Calculations on the aqueous cleavage of the Zr-N bond of Zr(OH)3-NHZr(OH)3 (a cluster model of the oxidised surface of a nitride of Zr) by acid hydrolysis with H3O⁺ (3 further explicit waters, etchant at 1 mol/L, hydrolysis) with ωB97M-V/SMD//B3LYP-D4 (remark: this method missed its lab check; includes the metal's uptake of water; the metal may hold too few waters; forms with a further bridge, which can be much lower, were left out) yield a G(TS) − ΣG(isolated reactants) for Zr–N bond cleavage at 25 °C of -126.4 kJ mol⁻¹ and a relative free energy of the product complex (PC) at 25 °C, with the sum of the isolated reactants set to zero of -227.5 kJ mol⁻¹.